Relaxed structures from a DFT study of a Ga dangling bond (backed by three N) near the interface of Al2O3 on Al0.25Ga0.75N(0001)

They can include metastable forms and reference structures, such as a clean host or a free molecule. Learned potentials proposed many of the starting structures, and made any amorphous part.

A reaction's end (Al71Ga56H4N75O79), relaxed in r2SCAN:
285
Lattice="11.4785 0 0 -0.4415 11.47 0 -0.3357 -0.4538 23.5157" pbc="T T T"
N 3.488 0.887 0.017
N 5.574 3.179 0.041
N 2.525 4.001 0.123
N 10.945 4.796 0.114
N 7.84 5.496 0.068
N 0.798 10.093 0.064
N 0.352 1.683 0.199
N 8.719 2.399 0.152
N 4.707 6.292 0.205
N 6.917 8.595 0.187
N 6.532 0.166 0.318
N 1.732 7.082 0.278
N 10.037 7.844 0.329
N 3.945 9.331 0.256
N 9.11 10.923 0.332
Al 5.171 1.46 0.729
Ga 2.178 2.18 0.724
Ga 7.345 3.721 0.689
Ga 10.47 3.007 0.75
Ga 4.318 4.466 0.768
Ga 1.215 5.255 0.805
Ga 9.567 6 0.811
Ga 6.536 6.765 0.782
Al 3.483 7.575 0.847
Ga 2.562 10.625 0.761
Ga 10.952 11.34 0.808
Al 8.279 0.721 0.883
Ga 0.351 8.354 0.852
Ga 8.663 9.093 0.903
Al 5.662 9.839 0.862
N 5.167 1.395 2.674
N 2.148 2.17 2.7
N 10.508 2.97 2.704
N 7.392 3.727 2.689
N 4.31 4.492 2.727
N 6.518 6.801 2.737
N 3.393 7.562 2.734
N 5.657 9.897 2.749
N 2.549 10.671 2.723
N 8.235 0.685 2.762
N 1.233 5.306 2.758
N 9.607 6.013 2.765
N 0.39 8.307 2.792
N 8.72 9.093 2.82
N 10.944 11.372 2.753
Al 6.498 0.187 3.345
Al 3.439 0.935 3.338
Ga 5.632 3.196 3.321
Ga 2.542 3.978 3.342
Ga 3.867 9.367 3.349
Ga 0.36 1.701 3.353
Ga 8.729 2.476 3.358
Ga 10.945 4.745 3.381
Ga 7.826 5.503 3.359
Ga 4.747 6.286 3.352
Al 1.679 7.046 3.375
Ga 10.066 7.806 3.38
Ga 6.946 8.583 3.407
Ga 0.806 10.116 3.394
Ga 9.158 10.894 3.397
N 6.52 0.185 5.247
N 3.403 0.9 5.255
N 0.308 1.725 5.312
N 8.778 2.476 5.319
N 5.639 3.218 5.279
N 2.539 3.979 5.295
N 10.924 4.701 5.341
N 7.807 5.547 5.313
N 4.792 6.319 5.309
N 1.664 7.036 5.273
N 10.036 7.837 5.331
N 3.843 9.391 5.302
N 0.829 10.126 5.341
N 6.987 8.567 5.358
N 9.17 10.841 5.353
Ga 8.282 0.684 5.94
Ga 5.173 1.435 5.908
Ga 2.094 2.195 5.943
Ga 7.409 3.735 5.92
Ga 4.314 4.511 5.888
Ga 1.218 5.255 5.949
Ga 9.605 6.023 5.916
Al 6.527 6.811 5.908
Ga 3.428 7.586 5.915
Ga 0.348 8.326 5.934
Al 8.735 9.082 5.925
Ga 5.635 9.878 5.925
Al 2.554 10.635 5.924
Ga -0.083 -0.081 5.953
Al 10.497 2.955 5.956
N 4.261 4.508 7.829
N 6.533 6.819 7.795
N 8.764 9.088 7.822
N 2.578 10.611 7.824
N -0.041 -0.054 7.91
N 8.293 0.702 7.91
N 5.158 1.456 7.859
N 2.051 2.233 7.922
N 10.487 2.896 7.869
N 7.429 3.705 7.87
N 1.246 5.228 7.925
N 9.621 6.005 7.858
N 3.436 7.634 7.868
N 0.355 8.314 7.884
N 5.597 9.894 7.876
Ga 5.618 3.25 8.438
Ga 4.758 6.308 8.411
Ga 6.969 8.629 8.438
Ga 6.506 0.217 8.545
Ga 3.389 0.929 8.506
Al 0.325 1.686 8.541
Al 8.732 2.452 8.502
Al 2.566 3.975 8.476
Ga 10.903 4.71 8.51
Ga 7.84 5.532 8.457
Ga 1.686 7.051 8.506
Ga 10.07 7.78 8.5
Al 3.869 9.387 8.476
Ga 0.826 10.09 8.531
Ga 9.21 10.877 8.459
N 4.77 6.296 10.332
N 8.727 2.535 10.367
N 5.578 3.303 10.375
N 2.643 3.986 10.388
N 7.811 5.587 10.405
N 10.098 7.71 10.45
N 6.959 8.727 10.377
N 3.882 9.416 10.374
N 9.435 10.701 10.391
N 6.374 0.254 10.499
N 3.317 0.902 10.478
N 0.281 1.669 10.497
N 10.883 4.677 10.482
N 1.708 7.023 10.48
N 0.915 10.014 10.498
H 9.245 -0.128 10.882
Ga 7.377 3.79 10.902
Ga 1.23 5.202 10.893
Ga 5.037 1.561 11.023
Al 4.364 4.587 10.987
Ga 6.498 6.892 10.953
Ga 3.501 7.608 10.978
Ga 8.778 9.01 11.005
Al 5.612 9.934 11.001
Ga 2.053 2.249 11.069
Al 10.42 2.914 11.055
Ga 0.363 8.242 11.147
Al 2.591 10.598 11.117
Ga 0.069 -0.198 11.197
Ga 9.553 5.979 11.176
Ga 7.892 1.002 11.598
O 7.309 3.42 12.749
O 4.717 4.78 12.748
O 1.173 5.002 12.725
O 6.612 7.336 12.725
O 5.362 9.89 12.74
O 3.876 7.486 12.784
O 9.084 8.943 12.827
O 4.702 2.054 12.854
O 10.405 2.993 12.879
O 2.619 10.793 12.917
O 1.851 2.434 12.989
O 9.014 6.092 13.009
O -0.207 10.716 12.995
O 0.245 7.876 13.053
Al 5.665 3.412 13.632
Al 8.17 7.629 13.566
Al 8.749 2.836 13.733
Al 0.5 3.581 13.677
Al 5.338 8.277 13.701
Al 3.977 6.04 13.81
Al 0.837 6.375 13.794
Al 4.191 10.713 13.828
Al 3.293 2.189 13.999
Al 10.592 9.186 13.953
Al 1.156 11.165 14.207
O 8.676 1.259 14.603
O -0.359 5.333 14.598
O 2.402 6.181 14.668
O 5.526 0.402 14.812
O 4.129 3.565 14.849
Al 9.336 5.681 14.799
O 6.977 8.546 14.758
O 5.109 6.764 14.92
O 4.257 9.294 14.873
O 3.071 0.721 15.018
O 9.613 7.584 14.989
O 0.428 0.801 15.055
O 6.673 2.907 15.077
O 9.019 3.93 15.05
O 0.764 9.654 15.132
O 9.483 10.184 15.115
Al 10.157 0.443 15.249
Al 7.036 1.078 15.423
O 0.872 3.352 15.408
O 7.527 5.84 15.523
Al 8.01 9.536 15.846
Al 6.516 7.224 16.017
Al 7.494 4.125 16.178
Al -0.108 4.735 16.339
Al 4.499 0.761 16.355
Al 2.351 6.359 16.436
O 7.261 11 16.405
Al 0.55 1.922 16.551
Al 4.344 3.875 16.592
Al 4.035 9.03 16.563
O 2.518 8.105 16.746
O 10.3 1.28 16.774
O 9.749 5.678 16.816
Al 0.995 9.12 16.784
O 0.732 6.148 16.882
Al 9.658 7.464 16.907
O 6.147 1.337 17.03
O 7.996 8.16 16.982
O 3.816 2.278 17.138
O 5.928 4.425 17.229
O 5.315 7.943 17.226
O 3.263 5.123 17.302
O 10.81 8.778 17.301
O 3.946 10.664 17.297
O -0.209 3.404 17.552
O 8.481 3.697 17.668
Al 7.156 0.286 17.927
O 1.505 1.32 17.991
Al 9.603 2.379 17.95
O 1.569 9.811 18.373
Al 9.076 5.242 18.557
O 8.479 1.101 18.651
Al 3.27 2.239 18.818
O 9.726 7.112 18.86
Al 5.065 7.58 18.948
Al 10.271 9.205 18.975
Al 1.514 -0.081 19.105
Al 5.888 4.546 19.053
O 5.894 10.706 19.088
O 2.101 3.591 19.214
Al 2.921 5.221 19.25
O 8.674 10.016 19.207
Al 4.077 10.572 19.216
O -0.639 10.92 19.184
Al 0.272 3.357 19.337
O 4.646 5.918 19.311
O 3.74 8.73 19.265
O 1.683 6.562 19.362
O 3.395 0.53 19.473
O 10.549 2.058 19.482
O 4.787 3.191 19.532
O 10.64 4.839 19.498
Al 1.942 8.367 19.53
Al 9.838 0.387 19.565
O 7.525 5.123 19.575
Al -0.185 6.572 19.695
Al 7.1 9.604 19.725
O 6.493 8.009 19.809
O 0.114 8.428 19.955
O 1.575 -0.342 21.023
O 6.704 1.987 21.221
O 0.538 3.519 21.221
O 3.034 5.039 21.178
O 3.977 10.531 21.193
O 9.284 0.523 21.292
O 2.042 8.588 21.35
O 3.397 2.204 21.43
Al 5.219 2.85 21.421
O 5.786 4.676 21.425
O 8.924 3.763 21.472
Al 7.582 5.045 21.514
O 10.811 6.285 21.459
O 7.224 9.677 21.497
Al 3.176 0.377 21.552
O 8.012 6.841 21.606
O 4.815 7.557 21.599
O 10.011 9.195 21.622
Al 0.465 9.518 21.629
Al 10.584 4.461 21.712
Al 8.323 2.034 21.77
Al 2.229 3.554 21.756
Al 6.617 7.991 21.757
Al 4.461 5.811 21.853
Al 3.665 8.922 21.907
Al 9.622 7.457 22.017
Al 8.737 10.393 22.03
H 0.011 1.206 22.692
H 6.225 -0.304 22.807
H 1.362 6.649 22.773

A reaction's end (Al71Ga56H4N75O79), relaxed in r2SCAN:
285
Lattice="11.4785 0 0 -0.4415 11.47 0 -0.3357 -0.4538 23.5157" pbc="T T T"
N 3.488 0.887 0.017
N 5.575 3.178 0.04
N 2.526 4 0.124
N 10.946 4.796 0.115
N 7.84 5.496 0.068
N 0.798 10.091 0.063
N 0.352 1.683 0.198
N 8.719 2.399 0.152
N 4.708 6.291 0.206
N 6.917 8.594 0.187
N 6.532 0.165 0.318
N 1.732 7.082 0.279
N 10.037 7.844 0.328
N 3.945 9.329 0.257
N 9.11 10.922 0.331
Al 5.171 1.459 0.728
Ga 2.178 2.179 0.724
Ga 7.345 3.72 0.688
Ga 10.471 3.007 0.75
Ga 4.319 4.464 0.768
Ga 1.216 5.255 0.806
Ga 9.567 6 0.811
Ga 6.536 6.764 0.782
Al 3.483 7.574 0.847
Ga 2.562 10.624 0.761
Ga 10.953 11.34 0.807
Al 8.28 0.72 0.882
Ga 0.351 8.353 0.853
Ga 8.663 9.093 0.902
Al 5.662 9.837 0.862
N 5.166 1.393 2.673
N 2.148 2.169 2.701
N 10.51 2.97 2.705
N 7.392 3.726 2.689
N 4.31 4.49 2.729
N 6.517 6.799 2.738
N 3.392 7.559 2.735
N 5.655 9.893 2.749
N 2.547 10.669 2.723
N 8.235 0.683 2.761
N 1.234 5.304 2.759
N 9.607 6.013 2.766
N 0.389 8.306 2.794
N 8.719 9.091 2.818
N 10.943 11.372 2.751
Al 6.497 0.184 3.341
Al 3.438 0.932 3.337
Ga 5.633 3.193 3.321
Ga 2.543 3.976 3.344
Ga 3.864 9.364 3.349
Ga 0.36 1.699 3.354
Ga 8.73 2.476 3.355
Ga 10.945 4.746 3.381
Ga 7.826 5.502 3.359
Ga 4.747 6.283 3.353
Al 1.677 7.045 3.376
Ga 10.064 7.807 3.383
Ga 6.946 8.579 3.407
Ga 0.803 10.115 3.397
Ga 9.158 10.892 3.393
N 6.518 0.178 5.242
N 3.402 0.896 5.255
N 0.309 1.722 5.314
N 8.781 2.476 5.315
N 5.642 3.213 5.28
N 2.54 3.976 5.298
N 10.924 4.705 5.342
N 7.808 5.544 5.314
N 4.792 6.314 5.312
N 1.662 7.035 5.275
N 10.031 7.838 5.335
N 3.836 9.387 5.301
N 0.823 10.126 5.344
N 9.169 10.838 5.347
N 6.986 8.561 5.358
Ga 8.282 0.68 5.926
Ga 5.173 1.429 5.903
Ga 2.095 2.191 5.945
Al 10.502 2.957 5.949
Ga 7.413 3.732 5.918
Ga 4.317 4.506 5.891
Ga 9.603 6.025 5.921
Al 6.527 6.805 5.911
Ga 3.426 7.58 5.917
Ga 0.344 8.326 5.938
Al 8.732 9.085 5.931
Ga 5.63 9.868 5.916
Al 2.548 10.632 5.926
Ga 11.386 -0.082 5.961
Ga 1.22 5.254 5.951
N 4.27 4.495 7.833
N 6.533 6.807 7.799
N 8.753 9.097 7.828
N 2.567 10.607 7.827
N -0.058 -0.051 7.921
N 8.285 0.705 7.886
N 5.16 1.445 7.855
N 2.058 2.227 7.925
N 10.498 2.903 7.861
N 7.439 3.699 7.873
N 1.251 5.225 7.928
N 9.618 6.011 7.865
N 3.432 7.623 7.87
N 0.347 8.315 7.887
N 5.584 9.875 7.865
Ga 5.628 3.236 8.441
Ga 4.758 6.299 8.415
Ga 6.962 8.618 8.442
Ga 6.502 0.192 8.503
Ga 3.396 0.922 8.512
Al 0.331 1.688 8.544
Al 8.749 2.448 8.466
Al 2.573 3.969 8.48
Ga 10.907 4.719 8.507
Ga 7.84 5.523 8.469
Ga 1.679 7.053 8.508
Ga 10.057 7.793 8.508
Al 3.856 9.378 8.473
Ga 0.808 10.095 8.538
Ga 9.194 10.884 8.502
N 4.768 6.279 10.335
N 8.778 2.466 10.351
N 5.605 3.271 10.379
N 2.655 3.98 10.392
N 7.813 5.535 10.419
N 6.939 8.697 10.377
N 3.856 9.415 10.371
N 9.215 10.883 10.449
N 6.461 0.205 10.466
N 3.369 0.89 10.484
N 0.304 1.682 10.495
N 10.877 4.696 10.48
N 1.694 7.03 10.483
N 10.062 7.759 10.456
N 0.851 10.045 10.504
Ga 7.407 3.714 10.92
Ga 1.236 5.2 10.891
Ga 5.125 1.514 11.032
Al 10.46 2.93 11.048
Al 4.385 4.563 10.987
Ga 6.504 6.864 10.961
Ga 3.496 7.598 10.976
Ga 8.748 9.107 11.003
Al 5.596 9.907 10.992
Ga 8.28 0.683 11.067
Ga 2.085 2.229 11.068
Ga 0.34 8.257 11.146
Al 2.554 10.6 11.116
Ga -0.06 -0.184 11.187
Ga 9.541 6.009 11.175
H 8.309 0.687 12.601
O 4.746 4.765 12.748
O 1.168 4.992 12.723
O 6.601 7.338 12.728
O 5.342 9.902 12.733
O 7.342 3.366 12.755
O 3.874 7.476 12.781
O 9.069 8.959 12.826
O 4.738 2.025 12.853
O 10.411 2.976 12.874
O 2.595 10.786 12.913
O 1.873 2.425 12.99
O 9.008 6.105 13.009
O 0.236 7.877 13.05
O -0.243 10.727 12.992
Al 5.695 3.39 13.628
Al 8.16 7.643 13.559
Al 0.518 3.565 13.672
Al 5.325 8.286 13.699
Al 8.766 2.849 13.751
Al 3.99 6.029 13.805
Al 0.839 6.375 13.785
Al 4.173 10.731 13.834
Al 10.576 9.192 13.95
Al 3.321 2.172 13.989
Al 1.144 11.159 14.189
O 8.692 1.28 14.627
O -0.359 5.351 14.599
O 2.407 6.171 14.657
O 5.548 0.398 14.82
O 4.145 3.549 14.842
Al 9.338 5.701 14.798
O 6.968 8.558 14.758
O 5.105 6.769 14.921
O 4.246 9.302 14.868
O 3.099 0.697 15.001
O 9.605 7.599 14.989
O 0.441 0.805 15.06
O 6.686 2.913 15.09
O 9.032 3.949 15.059
O 0.754 9.653 15.124
O 9.478 10.192 15.121
Al 10.169 0.445 15.262
Al 7.047 1.087 15.44
O 0.867 3.355 15.405
O 7.527 5.848 15.525
Al 8.004 9.543 15.847
Al 6.512 7.231 16.013
Al 7.501 4.137 16.185
Al -0.111 4.742 16.334
Al 4.512 0.758 16.358
Al 2.356 6.355 16.426
O 7.269 11.011 16.416
Al 0.557 1.929 16.555
Al 4.351 3.871 16.586
Al 4.032 9.032 16.559
O 2.516 8.104 16.738
O 10.312 1.28 16.785
O 9.749 5.692 16.821
Al 0.993 9.12 16.776
O 0.74 6.146 16.883
Al 9.652 7.475 16.909
O 6.151 1.342 17.043
O 7.99 8.168 16.983
O 3.817 2.274 17.131
O 5.931 4.427 17.23
O 5.313 7.947 17.224
O 3.269 5.12 17.294
O 10.81 8.782 17.301
O 3.952 10.664 17.3
O -0.206 3.411 17.552
O 8.488 3.703 17.67
Al 7.161 0.293 17.939
O 1.514 1.324 17.993
Al 9.611 2.386 17.955
O 1.57 9.811 18.366
Al 9.077 5.25 18.559
O 8.485 1.111 18.657
Al 3.267 2.237 18.812
O 9.725 7.122 18.866
Al 5.066 7.582 18.946
Al 10.273 9.208 18.977
Al 1.519 -0.081 19.104
Al 5.888 4.547 19.053
O 5.898 10.708 19.094
O 2.103 3.594 19.21
Al 2.922 5.223 19.246
O 8.677 10.021 19.208
Al 4.082 10.572 19.218
O -0.635 10.923 19.183
Al 0.276 3.366 19.337
O 4.646 5.92 19.308
O 3.742 8.732 19.265
O 1.685 6.565 19.361
O 3.398 0.53 19.473
O 10.557 2.062 19.485
O 4.786 3.191 19.529
O 10.641 4.845 19.497
Al 1.944 8.369 19.528
Al 9.844 0.392 19.567
O 7.525 5.127 19.575
Al -0.183 6.576 19.695
Al 7.104 9.603 19.724
O 6.494 8.009 19.807
O 0.118 8.432 19.955
O 1.578 -0.343 21.022
O 6.705 1.989 21.219
O 0.541 3.526 21.22
O 3.036 5.039 21.176
O 3.98 10.531 21.195
O 9.288 0.525 21.293
O 2.044 8.588 21.349
O 3.398 2.205 21.43
Al 5.219 2.85 21.416
O 5.786 4.676 21.422
O 8.926 3.765 21.471
Al 7.583 5.046 21.513
O 10.813 6.288 21.46
O 7.227 9.676 21.497
Al 3.178 0.378 21.552
O 8.013 6.842 21.606
O 4.816 7.557 21.598
O 10.013 9.195 21.62
Al 0.468 9.518 21.629
Al 10.585 4.464 21.714
Al 8.325 2.035 21.77
Al 2.232 3.555 21.757
Al 6.618 7.991 21.756
Al 4.461 5.811 21.853
Al 3.666 8.922 21.907
Al 9.623 7.458 22.017
Al 8.739 10.393 22.029
H 0.011 1.207 22.692
H 6.225 -0.307 22.807
H 1.361 6.65 22.774

A reaction's end (Al71Ga56H4N75O79), relaxed in r2SCAN:
285
Lattice="11.4785 0 0 -0.4415 11.47 0 -0.3357 -0.4538 23.5157" pbc="T T T"
N 3.488 0.887 0.018
N 5.574 3.179 0.041
N 2.526 4 0.123
N 10.945 4.796 0.114
N 7.841 5.496 0.068
N 0.797 10.093 0.063
N 0.351 1.684 0.198
N 8.719 2.398 0.152
N 4.708 6.291 0.204
N 6.917 8.594 0.188
N 6.532 0.165 0.318
N 1.731 7.083 0.278
N 10.037 7.845 0.328
N 3.944 9.33 0.257
N 9.109 10.923 0.332
Al 5.171 1.459 0.729
Ga 2.177 2.18 0.723
Ga 10.47 3.008 0.75
Ga 7.346 3.72 0.689
Ga 4.319 4.465 0.767
Ga 1.215 5.255 0.804
Ga 9.567 6.001 0.811
Ga 6.536 6.764 0.782
Al 3.483 7.574 0.845
Ga 2.561 10.624 0.76
Ga 10.951 11.34 0.807
Al 8.279 0.72 0.883
Ga 0.35 8.354 0.852
Ga 8.663 9.093 0.903
Al 5.662 9.838 0.863
N 5.166 1.394 2.675
N 2.147 2.17 2.699
N 10.508 2.971 2.704
N 7.393 3.727 2.689
N 4.311 4.491 2.727
N 6.518 6.8 2.738
N 3.392 7.56 2.733
N 2.545 10.67 2.722
N 8.233 0.684 2.762
N 1.233 5.305 2.757
N 9.606 6.015 2.766
N 0.388 8.308 2.794
N 8.719 9.093 2.819
N 5.656 9.894 2.75
N 10.942 11.373 2.751
Al 6.497 0.185 3.345
Al 3.437 0.933 3.334
Ga 5.634 3.195 3.32
Ga 2.543 3.977 3.34
Ga 3.863 9.365 3.346
Ga 0.359 1.7 3.352
Ga 8.729 2.476 3.357
Ga 10.944 4.748 3.379
Ga 7.826 5.502 3.36
Ga 4.748 6.284 3.352
Al 1.677 7.046 3.373
Ga 10.063 7.808 3.384
Ga 6.947 8.58 3.408
Ga 0.802 10.117 3.397
Ga 9.157 10.894 3.397
N 6.517 0.18 5.249
N 3.399 0.898 5.252
N 0.308 1.724 5.31
N 8.78 2.475 5.317
N 5.643 3.216 5.279
N 2.542 3.979 5.293
N 10.924 4.707 5.339
N 7.808 5.543 5.315
N 4.794 6.316 5.31
N 1.661 7.038 5.271
N 10.029 7.842 5.336
N 3.836 9.388 5.299
N 0.821 10.128 5.344
N 6.987 8.563 5.361
N 9.167 10.843 5.351
Ga 8.282 0.683 5.938
Ga 5.167 1.433 5.898
Ga 2.093 2.195 5.939
Al 10.501 2.96 5.948
Ga 7.414 3.731 5.924
Ga 4.318 4.508 5.888
Ga 1.221 5.256 5.945
Ga 9.602 6.027 5.921
Al 6.53 6.806 5.911
Ga 3.426 7.58 5.911
Ga 0.343 8.328 5.935
Al 8.732 9.091 5.938
Ga 5.628 9.866 5.915
Al 2.547 10.633 5.922
Ga 11.386 -0.078 5.963
N 4.274 4.498 7.831
N 6.538 6.808 7.8
N 8.754 9.108 7.835
N 2.567 10.607 7.824
N -0.056 -0.044 7.921
N 8.277 0.707 7.908
N 5.149 1.449 7.851
N 2.056 2.236 7.917
N 10.502 2.908 7.854
N 7.441 3.693 7.878
N 1.256 5.229 7.92
N 9.617 6.015 7.863
N 3.433 7.622 7.863
N 0.346 8.316 7.885
N 5.581 9.874 7.867
Ga 5.631 3.237 8.439
Ga 4.762 6.302 8.411
Ga 6.967 8.62 8.442
Ga 6.491 0.196 8.476
Ga 3.38 0.925 8.504
Al 0.331 1.697 8.539
Al 8.759 2.447 8.496
Al 2.576 3.975 8.475
Ga 10.912 4.726 8.498
Ga 7.843 5.517 8.473
Ga 1.68 7.055 8.501
Ga 10.056 7.797 8.509
Al 3.85 9.372 8.468
Ga 0.808 10.095 8.53
Ga 9.196 10.898 8.528
N 4.777 6.285 10.33
N 6.211 0.163 10.439
N 8.832 2.511 10.358
N 5.606 3.27 10.379
N 2.664 3.988 10.388
N 7.815 5.529 10.421
N 6.947 8.703 10.379
N 3.839 9.389 10.368
N 3.305 0.895 10.477
N 0.302 1.697 10.492
N 10.909 4.736 10.469
N 1.699 7.035 10.475
N 10.065 7.756 10.457
N 0.884 10.025 10.495
N 9.298 10.86 10.46
H 7.066 0.468 10.914
Ga 7.426 3.69 10.926
Ga 1.256 5.217 10.893
Ga 5.003 1.571 11.042
Al 10.494 2.994 11.037
Al 4.394 4.574 10.983
Ga 6.517 6.856 10.96
Ga 3.49 7.58 10.982
Ga 8.763 9.111 11.011
Al 5.557 9.834 10.997
Ga 2.06 2.254 11.072
Ga 0.342 8.251 11.144
Al 2.563 10.593 11.12
Ga 0.021 -0.197 11.18
Ga 9.544 6.009 11.171
Ga 8.832 0.756 11.588
O 4.744 4.77 12.742
O 1.199 5.019 12.725
O 6.613 7.327 12.727
O 5.357 9.873 12.736
O 7.329 3.387 12.766
O 3.876 7.461 12.786
O 9.08 8.954 12.833
O 4.709 2.045 12.866
O 10.437 3.038 12.867
O 2.619 10.79 12.917
O 1.863 2.448 12.992
O 9.021 6.1 13.008
O -0.205 10.716 12.99
O 0.245 7.883 13.052
Al 5.689 3.405 13.63
Al 8.173 7.633 13.562
Al 8.776 2.83 13.716
Al 0.524 3.604 13.685
Al 5.335 8.258 13.707
Al 3.983 6.012 13.817
Al 0.846 6.388 13.795
Al 4.192 10.704 13.828
Al 3.297 2.199 14.009
Al 10.589 9.193 13.951
Al 1.151 11.17 14.204
O 8.666 1.268 14.613
O -0.347 5.336 14.596
O 2.406 6.182 14.676
O 5.527 0.394 14.813
O 4.123 3.589 14.843
Al 9.342 5.68 14.794
O 6.975 8.543 14.759
O 5.112 6.752 14.922
O 4.255 9.284 14.871
O 3.068 0.727 15.02
O 0.422 0.809 15.049
O 9.021 3.927 15.041
O 9.618 7.586 14.989
O 6.651 2.911 15.101
O 0.765 9.661 15.135
O 9.482 10.187 15.119
Al 10.151 0.446 15.254
Al 7.029 1.085 15.432
O 0.886 3.357 15.414
O 7.534 5.839 15.521
Al 8.008 9.535 15.846
Al 6.52 7.219 16.018
Al 7.499 4.126 16.176
Al -0.104 4.738 16.341
Al 4.497 0.758 16.356
Al 2.353 6.359 16.442
O 7.261 11 16.407
Al 0.552 1.924 16.549
Al 4.352 3.881 16.59
Al 4.035 9.027 16.564
O 2.517 8.106 16.75
O 10.302 1.28 16.778
O 9.753 5.677 16.812
Al 0.996 9.124 16.785
O 0.734 6.149 16.89
Al 9.661 7.463 16.904
O 6.141 1.329 17.038
O 7.997 8.158 16.981
O 3.819 2.283 17.131
O 5.932 4.436 17.234
O 5.316 7.94 17.226
O 3.267 5.124 17.307
O 10.812 8.779 17.301
O 3.943 10.661 17.296
O -0.209 3.404 17.552
O 8.484 3.698 17.666
Al 7.158 0.283 17.93
O 1.509 1.319 17.987
Al 9.605 2.38 17.952
O 1.57 9.812 18.375
Al 9.078 5.242 18.555
O 8.48 1.102 18.652
Al 3.271 2.24 18.812
O 9.727 7.11 18.858
Al 5.066 7.58 18.949
Al 10.273 9.206 18.974
Al 1.516 -0.079 19.105
Al 5.89 4.548 19.056
O 5.894 10.702 19.089
O 2.101 3.59 19.213
O 8.675 10.016 19.206
Al 4.077 10.571 19.216
O -0.638 10.921 19.184
Al 0.274 3.358 19.337
Al 2.922 5.22 19.251
O 4.647 5.919 19.318
O 3.741 8.73 19.266
O 1.685 6.562 19.365
O 3.397 0.532 19.471
O 10.551 2.058 19.482
O 4.787 3.192 19.531
O 10.641 4.838 19.498
Al 1.943 8.366 19.53
Al 9.839 0.387 19.565
O 7.528 5.123 19.576
Al -0.184 6.571 19.693
Al 7.102 9.602 19.725
O 6.495 8.007 19.809
O 0.114 8.428 19.954
O 1.576 -0.34 21.023
O 6.704 1.986 21.22
O 0.539 3.519 21.221
O 3.035 5.037 21.179
O 3.977 10.531 21.193
O 9.285 0.523 21.292
O 2.042 8.589 21.349
O 3.399 2.204 21.432
Al 5.219 2.849 21.419
O 5.788 4.674 21.424
O 8.925 3.762 21.472
Al 7.584 5.045 21.514
O 10.812 6.285 21.459
O 7.224 9.676 21.497
Al 3.177 0.378 21.552
O 8.013 6.841 21.607
O 4.816 7.558 21.6
O 10.012 9.195 21.621
Al 0.465 9.519 21.628
Al 10.584 4.461 21.711
Al 8.324 2.033 21.77
Al 2.23 3.553 21.757
Al 6.618 7.99 21.758
Al 4.462 5.811 21.851
Al 3.665 8.923 21.907
Al 9.623 7.457 22.017
Al 8.737 10.392 22.029
H 0.01 1.207 22.692
H 6.225 -0.306 22.808
H 1.36 6.651 22.773
